HSE06 predicts that β-silicon nitride (uniaxial strain ∥ [112̄0]: +4.5%) has a calculated smallest valence-to-conduction band gap at the same k-point of 5.725 eV. In the lab, unstrained Si3N4 (c (cubic), Fd-3m) shows a band gap of 4.8 eV.

PET-OMat-S (machine-learned potential) gives SnAlLi₅Ag in #160 a volume of 17.2 Å3/atom.

PBE predicts that Cd2Zn3S4Se in R3m has a calculated band-gap energy of 1.11 eV.

MACE-MPA-0 (machine-learned potential) gives Sn5Ge7 in C2 (-1.5% biaxial strain in the (010) plane) a strain-induced change in total energy of 1.875 meV atom⁻¹ and a mean in-plane normal stress in the tension-positive convention of -0.774 GPa.

revPBE predicts that BeLiAs in #129 (+2.25% biaxial strain in (110), no Poisson relaxation) has a calculated smallest valence-to-conduction band gap at the same k-point of 1.553 eV.

PBE predicts that AuPt in #123 (biaxially strained by -1% in the (110) plane) has a lowest q = 0 optical phonon frequency ν_opt (minus sign if imaginary) of 96.15 cm^-1.

LDA predicts that TiSnO₂Se in #25 has a b-axis lattice constant of 5.035 angstrom and a density ρ of 5.661 g/cc.

SevenNet-l3i5 (machine-learned potential) predicts that Cu₃Te₂Se in #187 has a volume of 24.0 Å3/atom.

PBE gives orthorhombic MnCu₂GeS₄ a volume of 19.4 Å3/atom.

r²SCAN gives CoTaSi₂ in #47 a volume of 13.0 Å3/atom.

r²SCAN gives V₂Nb₂CN₃ in #44 (uniaxial [001] strain of +3%, laterally clamped) an avg. NN distance r_NN of 2.138 angstrom, a smallest first-neighbour distance of niobium of 2.151 angstrom and a d_max from Nb to its first coordination shell of 2.244 angstrom.

MACE-MPA-0 (machine-learned potential) gives sodium bismuth titanate in #99 (remark: without LO-TO splitting) an ω_max(Γ) of 785 cm^-1.